Simulation summary

crystal  space group  case  method  remark  result
BiSb3Se4Te2  -  sheet  DFT-PBE  -  conduction band minimum below the vacuum level 4.8 eV
Sn$_4$S$_7$Se  No. 6  S-site As (As$_\text{S}$) (site 7 of 7), 1 in 14  PBE+D3(BJ)  -  ΔE$_{sub}$ 1.9 eV
(110)-oriented HfSr$_2$SiO$_6$ surface  No. 225  10.9 Å film  r2SCAN+D3(BJ)  doubtful: it includes the strain energy of another functional's geometry  E$_{surf}$ 2.8 J m-2
Rh  No. 194  neutral Rh vacancy (V$_\text{Rh}$) (site 2 of 2), 36-atom cell, from the pure elements  MACE-MPA-0 (machine-learned potential)  -  energy of formation 1.8 eV
(100)-oriented SbGa$_2$P$_2$As surface  No. 44  3.9 Å film  DFT-PBE  -  conduction band minimum below the vacuum level 4.9 eV
CdMg3Se2Te2  Cmm2  -  PET-OMAD-S+D3(BJ) (machine-learned potential)  -  bulk elastic modulus 44 GPa
double perovskite WMgSr$_2$O$_6$  No. 87  -  MACE-MPA-0 (machine-learned potential)  -  average volume per atom 13 Å³/atom
Ca$_2$SeTe  No. 166  -  PBEsol+D3(BJ)  doubtful: it includes the strain energy of another functional's geometry  formation energy -1.9 eV atom⁻¹
Ni$_2$Fe  No. 139  -  SevenNet-l3i5 (machine-learned potential)  -  formation energy -0.1 eV atom⁻¹
NiPdSi$_2$  -  (010) film, about 12 Å thick (on the ordered crystal's own axes), with Pt for the outermost Pd  DFT-PBEsol  -  density of states N(E) averaged over approximately E$_F$ ± 0.2 eV 0.480 states/eV per atom
Ga5PAs4  Cm  Se substituting for As (site 1 of 2), 1 in 12  DFT-PBEsol  doubtful  ΔE$_{sub}$ 0.4 eV
(001)-oriented CrB-type NiB surface  -  5.9 Å film  DFT-PBE  -  density of states N(E) averaged over approximately E$_F$ ± 0.2 eV 0.322 states/eV per atom